Computed values

| compound | space group | system | method | remark | result | experimental value |
|---|---|---|---|---|---|---|
| SbAlTe$_3$ | P$\bar{1}$ | - | DFT-PBEsol | - | formation energy -0.14 eV atom⁻¹ | - |
| Li$_2$TeI$_6$ | - | neutral Va$_{Li}$ in a sheet, 63 atoms/cell | DFT (LDA) | - | vacuum work function 6.49 eV | - |
| ScTi$_2$Fe$_3$ intermetallic | P4/mmm | - | MACE-MPA-0 (machine-learned potential) | - | formation energy -0.30 eV atom⁻¹ | - |
| AgCrO$_3$F | C2/m | N$_{O}$ (1-fold site), on 1 of 12 sublattice sites | HSE06+D3(BJ) | doubtful | calculated maximum gap around the Fermi energy 1.458 eV; calculated energy gap between occupied and unoccupied states 1.458 eV; total magnetization of the cell 1 μ_B; largest local magnetic moment (spin contribution) 0.609 μ_B | - |
| IrIn$_3$ intermetallic | Pnma | - | DFT-HSE06 | - | density of electronic states g(E) within roughly 0.4 eV on either side of the Fermi level 0.296 states/eV per atom | - |
| SrGeSe3 | C2/m | (001) surface, 18.8 Å film | PET-MAD-S 1.6 (machine-learned potential) | - | γ$_{surf}$ 0.20 J/m² | - |
| TiPo (10$\bar{1}$0) surface | P6$_3$/mmc | 9.7 Å thick film | DFT (LDA) | - | vacuum work function 3.92 eV | - |
| Hf$_2$STe$_3$ | P$\bar{3}$m1 | - | r2SCAN+D3(BJ) | - | C$_{44}$ 10.02 GPa; isotropic Poisson ratio (VRH) 0.215 | - |
| LaRhNP | P4/nmm | - | DFT-HSE06 | - | calculated bandgap energy 0.00 eV | - |
| hafnium niobium phosphide (HfNb$_2$P) | Cmcm | (010)-oriented surface, 9.8 Å thick film | TM | doubtful: it includes the strain energy of another functional's geometry | γ$_{surf}$ 2.68 J/m² | - |
| aluminum boride (AlB$_2$) | P6/mmm | Mo$_{Al}$, on 1 of 24 sublattice sites | r2SCAN+SOC | doubtful | density of electronic states g(E) within roughly 0.4 eV on either side of the Fermi level 0.126 states/eV per atom | - |
| zirconium cobalt silicide (ZrCoSi) | P2$_1$/m | (010)-oriented surface, 7.5 Å thick film | DFT-HSE06 | - | vacuum work function 4.25 eV | - |
| Bi$_3$Sb$_3$Se$_2$Te$_7$ | P3m1 | Br$_{Te}$ (site 7 of 7), on 1 of 21 sublattice sites | vdW-DF2 | doubtful: it includes the strain energy of another functional's geometry | substitutional energy -1.13 eV | - |
| CdHg3ZnS5 | Cm | Ag substituting for Hg (site 3 of 3), 1 in 9 | DFT-PBEsol | - | calculated energy gap between occupied and unoccupied states 0.000 eV | - |
| MgCd$_5$S$_4$Te$_2$ | P3m1 | Br$_{Te}$ (next to 4 Cd), on 1 of 8 sublattice sites | DFT-r2SCAN | - | substitutional energy 0.03 eV | - |
| strontium calcium oxide (Sr$_3$CaO$_4$) | Pm$\bar{3}$m | - | SCAN+rVV10 | - | cell volume per atom 16.3 Å3/atom | - |
| yttrium rhodium antimonide (YRhSb) | F$\bar{4}$3m | La$_{Y}$, on 1 of 8 sublattice sites | DFT-r2SCAN | - | substitutional energy 0.25 eV | - |
| tetragonal CaWO$_4$ | - | - | DFT-HSE06 | - | a 5.262 Å; length of lattice vector c 11.41 Å | a = 5.24, c = 11.35 Å (scheelite, powder, XRD) |
| Sb$_2$STe$_2$ | Pm | two-dimensional crystal, 2 monolayers | rVV10 | - | electron effective mass m* 0.11 m₀ | - |
| zinc antimonide (ZnSb$_2$) | P2$_1$/c | (001)-oriented surface, 8.6 Å thick film | DFT-HSE06 | - | mean NN distance 2.625 Å; geometric slab thickness excluding atomic radii 7.545 Å; shortest interatomic distance 2.571 Å | - |
| Nb$_2$IrCo$_3$ intermetallic | P6$_3$/mmc | (10$\bar{1}$0)-oriented surface, 8.2 Å thick film | DFT (LDA) | doubtful: it includes the strain energy of another functional's geometry | γ$_{surf}$ 3.11 J/m² | - |
| In$_5$Te$_2$SeS$_2$ | R$\bar{3}$m | - | DFT-PBEsol | - | Hill shear modulus 15.24 GPa; Hill-averaged Young's modulus 41.63 GPa; C$_{11}$ 77.50 GPa; C$_{12}$ 43.78 GPa; C$_{13}$ 42.80 GPa; C$_{33}$ 58.74 GPa | - |
| Na4AgCl5 | C2/m | Se substituting for Cl (site 2 of 3), 1 in 15 | DD-PBE0 | doubtful | calculated maximum gap around the Fermi energy 3.199 eV | - |
| alpha′-Ag$_3$In (111) surface | Pm$\bar{3}$m | 4.8 Å thick film | LDA+SOC | doubtful: the k-mesh, or the interpolation on it, may be too coarse | density of electronic states g(E) within roughly 0.2 eV on either side of the Fermi level 0.161 states/eV per atom | - |